Computed values

Q: What does r2SCAN+rVV10 give for Mg2HgS3 [Cmc21]?
A: The bulk modulus B0 is 61 GPa.

Task: estimate the r2SCAN meta-GGA result for MnCoSn4 [I4/m].
Answer: bulk modulus B0 74 GPa

Q: What does r2SCAN+D4 give for HfTi4Se10 [C2/m]?
A: The bulk modulus B0 is 33 GPa.

Task: estimate the r2SCAN+rVV10 result for Cu2CdSiTe4 [Pmn2_1].
Answer: bulk modulus B0 56 GPa

Task: estimate the r2SCAN+rVV10 result for AgMg2GaTe4 [Pmn21].
Answer: bulk modulus B0 43 GPa

Q: What does r2SCAN+rVV10 give for VS3 [P21/m]?
A: The bulk modulus B0 is 43 GPa.

Q: What does r2SCAN meta-GGA give for Ca3Zn3Ga2 [Cmcm]?
A: The bulk modulus B0 is 48 GPa.

Task: estimate the r2SCAN meta-GGA result for CaAl5 [P6/mmm].
Answer: bulk modulus B0 67 GPa

Task: estimate the r2SCAN meta-GGA result for La2SnSe [R-3m].
Answer: bulk modulus B0 54 GPa

Task: estimate the r2SCAN meta-GGA result for BaGeSi3O9 [P-6c2].
Answer: bulk modulus B0 136 GPa

Task: estimate the r2SCAN meta-GGA result for BiRhO3 [Pnma].
Answer: bulk modulus B0 194 GPa

Task: estimate the r2SCAN meta-GGA result for Li2CdSn3S8 [R-3m] (spin-paired calculation).
Answer: bulk modulus B0 50 GPa